First-principles data

Crystal	Space group	Case	measured	Theory	E_surf [J/m2]
CuSb6O8(SO4)2	P-1	(01-1) surface, ending in O over OS	-	r2SCAN+rVV10	0.50
BaPd₂P₂	P4/mmm, #123	(101) surface plane, terminated by half a plane of Pd, with P beneath	-	r2SCAN meta-GGA	0.86
wurtzite GaAs	-	(213̄0) surface plane, GaAs-terminated, with GaAs beneath	GaAs (zinc-blende, F-43m): surface energy 0.86 J/m² ((110) face)	r2SCAN meta-GGA	0.64
AuSn	Pnma, #62	(210) surface plane, AuSn-terminated, with AuSn beneath	-	r2SCAN meta-GGA	0.44
beta-NaAlO₂	-	(010) surface plane, O-terminated, with NaAl beneath	-	r2SCAN meta-GGA	1.66
Ca2SnO2S2	C2/m	(20-1) surface, ending in Ca over O	-	r2SCAN meta-GGA	0.63
Mn(OH)Cl	Pnma, #62	(101) surface plane, Cl-terminated, with Cl and H beneath	-	r2SCAN+U+rVV10	0.52
GdRu₂Ge₂	I4/mmm, #139	(103) surface plane, Ru-terminated, with Ge beneath	-	r2SCAN meta-GGA	1.51
CrH₂	I4/mmm, #139	(110) surface plane, terminated by half a plane of H, with Cr beneath	-	r2SCAN meta-GGA	1.09
Ag₂HfTe₃	C2/m, #12	(401̄) surface plane, Te-terminated, with half a plane of Ag and Te beneath	-	r2SCAN+rVV10	0.36
ZnIn₂Se₄	I4̄, #82	(100) surface plane, Se-terminated, with Se and ZnIn₂ beneath	-	r2SCAN+rVV10	0.62
Ba₅Mg₂	Ibam, #72	(010) surface plane, Ba-terminated, with Mg beneath	-	r2SCAN meta-GGA	0.42
CuNbO3	C2/m	(110) surface, ending in O over O and NbO	-	r2SCAN meta-GGA	0.60
Ca₅Si₃	I4/mcm, #140	(001) surface plane, terminated by half a plane of Si, with 2 Ca beneath	-	r2SCAN meta-GGA	0.92
NdCoSi3	I4mm	(100) surface, ending in NdCoSi3 over NdCoSi3	-	r2SCAN meta-GGA	1.29
ordered Mg₀.₅Zn₀.₅Te	I4̄2d, #122	(102) surface plane, Te-terminated, with Mg₂Zn₂Te₂ beneath	-	r2SCAN+rVV10	0.45